First-principles data

## Li3YN2 (Ia-3)
r2SCAN results
shear modulus G: 47 GPa
Young's modulus (Y): 120 GPa

## Tl2InSe3 (Ibam)
r2SCAN+rVV10 results
shear modulus G: 16 GPa
Young's modulus (Y): 41 GPa

## AlLa4O20Ta4TiTl (P21, No. 4)
r2SCAN results
shear modulus G: 69 GPa
Young's modulus (Y): 178 GPa

## Mg3O2Sc9 (P-3m1, No. 164)
r2SCAN results
shear modulus G: 50 GPa
Young's modulus (Y): 122 GPa

## clinopyroxene calcium magnesium metasilicate
r2SCAN results
shear modulus G: 74 GPa
Young's modulus (Y): 182 GPa
experimental value: shear modulus 67 GPa (clinopyroxene, 298 K), Young's modulus 165 GPa (diopside, polycrystal, quasi-isotropic average)

## La2NiCu2 (Cmcm)
r2SCAN results
shear modulus G: 14 GPa
Young's modulus (Y): 39 GPa

## HfPt6Rh2 (P-31m, No. 162)
r2SCAN results
shear modulus G: 87 GPa
Young's modulus (Y): 233 GPa

## Y2MgCu2 (P4/mbm)
r2SCAN results
shear modulus G: 13 GPa
Young's modulus (Y): 35 GPa

## Mg3Ni2 (P42/mnm, No. 136)
r2SCAN results
shear modulus G: 28 GPa
Young's modulus (Y): 75 GPa

## N4Nd2TaY (C2/c, No. 15)
r2SCAN results
shear modulus G: 117 GPa
Young's modulus (Y): 288 GPa

## gamma′-GaNi3
r2SCAN results
shear modulus G: 91 GPa
Young's modulus (Y): 237 GPa

## CdCu2S4Si (Pmn21, No. 31)
r2SCAN+rVV10 results
shear modulus G: 30 GPa
Young's modulus (Y): 81 GPa

## Ba3Hf4O12Sr (I4/mmm, No. 139)
r2SCAN results
shear modulus G: 103 GPa
Young's modulus (Y): 256 GPa

## B2FeLu (Pnma, No. 62)
r2SCAN results
shear modulus G: 132 GPa
Young's modulus (Y): 307 GPa

## Pb3Ti2SnO12 (P-1)
r2SCAN+rVV10 results
shear modulus G: 68 GPa
Young's modulus (Y): 181 GPa

## Hf7O11N2 (P1)
r2SCAN+rVV10 results
shear modulus G: 98 GPa
Young's modulus (Y): 259 GPa

## Ga4GeSb2Te (I-42m, No. 121)
r2SCAN+rVV10 results
shear modulus G: 34 GPa
Young's modulus (Y): 85 GPa

## Bi2CaTh (P4/mmm, No. 123)
r2SCAN results
shear modulus G: 28 GPa
Young's modulus (Y): 72 GPa

## Li2O6RbSc3 (R3m, No. 160)
r2SCAN+rVV10 results
shear modulus G: 66 GPa
Young's modulus (Y): 166 GPa

## Pd13Te3 (Fd-3m, No. 227)
r2SCAN results
shear modulus G: 25 GPa
Young's modulus (Y): 72 GPa

## Al7KMgNb8O48Sr15 (R3m, No. 160)
r2SCAN results
shear modulus G: 107 GPa
Young's modulus (Y): 268 GPa

## LuO4U (P4/mmm, No. 123)
r2SCAN results
shear modulus G: 88 GPa
Young's modulus (Y): 231 GPa

## 3R delafossite CuO2Y
r2SCAN results
shear modulus G: 36 GPa
Young's modulus (Y): 100 GPa

## As3Ni5 (C2/c, No. 15)
r2SCAN results
shear modulus G: 45 GPa
Young's modulus (Y): 122 GPa

## Ra(NO3)2 (radium nitrate) (Pnma, No. 62)
r2SCAN+rVV10 results
shear modulus G: 6 GPa
Young's modulus (Y): 16 GPa

## ordered CdTe0.75S0.25 (I-42m, No. 121)
r2SCAN results
shear modulus G: 15 GPa
Young's modulus (Y): 40 GPa

## RuSc2 (I4/mmm, No. 139)
r2SCAN results
shear modulus G: 50 GPa
Young's modulus (Y): 125 GPa

## KMo2SbSe (P-6m2)
r2SCAN+rVV10 results
shear modulus G: 17 GPa
Young's modulus (Y): 43 GPa

## chalcopyrite CaGeN2
PBEsol results
shear modulus G: 49 GPa
Young's modulus (Y): 129 GPa

## CaCu2Si2 (I4/mmm, No. 139)
r2SCAN results
shear modulus G: 61 GPa
Young's modulus (Y): 152 GPa

## B2BaOs2 (I4/mmm, No. 139)
r2SCAN results
shear modulus G: 38 GPa
Young's modulus (Y): 101 GPa

## KSc8Se6S6 (P-3m1)
r2SCAN results
shear modulus G: 16 GPa
Young's modulus (Y): 40 GPa